## tetragonal strontium gallium tantalate (Sr2GaTaO6) (I4/m)
derived from HSE06, and from the study of self-trapping (r2SCAN, with the carrier's self-interaction removed), with any spin-orbit correction results
computed E_g (incl. any SOC shift) − small electron polaron level depth: 4.06 eV

## cubic Ba2SrSeO6 (Fm-3m)
derived from HSE06, and from the study of self-trapping (r2SCAN, with the carrier's self-interaction removed), with any spin-orbit correction results
computed E_g (incl. any SOC shift) − small electron polaron level depth: 2.21 eV

## rhombohedral lithium orthotellurate (Li6TeO6) (R-3)
derived from HSE06, and from the study of self-trapping (r2SCAN, with the carrier's self-interaction removed), with any spin-orbit correction results
computed E_g (incl. any SOC shift) − small electron polaron level depth: 3.15 eV

## behierite (tantalum orthoborate)
derived from HSE06, and from the study of self-trapping (r2SCAN, with the carrier's self-interaction removed), with any spin-orbit correction results
computed E_g (incl. any SOC shift) − small electron polaron level depth: 4.38 eV

## rutile titania (P42/mnm)
derived from HSE06, and from the study of self-trapping (r2SCAN, with the carrier's self-interaction removed), with any spin-orbit correction results
computed E_g (incl. any SOC shift) − small electron polaron level depth: 2.66 eV